Calculated properties

loss of NCO from SiCl(NCO) to give SiCl in the gas phase
functional: r2SCAN-D4//ωB97X-D3(BJ)
remark: not checked against measurements
bond dissociation energy at 0 K: 4.62 eV

α-cristobalite SiO2(101) with a surface NH2 density of 4.9 nm⁻², reaction aniline → NHPh* + H* (by N-H scission, opening one of the surface's Si-O bonds), in-plane cell area 1.63 nm², pressure of the gas 10 Pa
functional: transition-state theory on ωB97M-V//r2SCAN+rVV10
remark: r2SCAN+rVV10 missed its lab check on sticking probabilities; the product can fall back, so it assumes a further step that takes 1 s; the slab has a lower form; the surface is metastable, as it has a lower form; with estimated vibrations
log10 of the net rate per site in s⁻¹, ignoring competing reactions (150 °C): -22.7
log10 of the net rate per site in s⁻¹, ignoring competing reactions (250 °C): -21.1
log10 of the net rate per site in s⁻¹, ignoring competing reactions (350 °C): -20.0
log10 of the net rate per site in s⁻¹, ignoring competing reactions (450 °C): -19.2

Cd-doped wurtzite ZnO with Cd on 25% of cation sites, (0001) film, +1% epitaxial strain, one Zn36Cd12O48 SQS supercell
functional: DFT-LDA
remark: not checked against measurements; the gap is narrow, which makes responses unsure
longitudinal sound speed along c at open circuit: 5.71 km/s

ZrN (Fm-3m), dissolved Ru, rich limits set by the pure elements or spontaneous vacancies, ignoring other compounds
functional: r²SCAN
remark: this method missed its lab check; this route is in doubt
equilibrium activation energy of diffusion by Zr vacancies, from its most stable site (Zr-rich): 5.56 eV
equilibrium activation energy of diffusion by Zr vacancies, from its most stable site (N-rich): 2.53 eV